DFT results

r2SCAN on r2SCAN+rVV10 geometries predicts that a C atom (in C7H9Ru; bonded to 3 H and C) of the adsorbed product of the step O-H* + Ru(EtCp)2 → O-Ru(EtCp)* + EtCpH on monoclinic HfO2(-111) hydroxylated to 2.3 bridged and 2.3 terminal OH groups/nm² (adsorbed at a surface density of 0.76 × 10¹⁴ per cm²) (remark: the product may have lower forms) has a Bader effective charge of carbon in the ground state of -0.03 e, a Q_Bader of C (final state, incl. core-hole charge) of -1.11 e and an extra electrons in the adsorbate's Bader volumes with the core hole relative to the ground state (overestimate of charge transfer) of 0.13.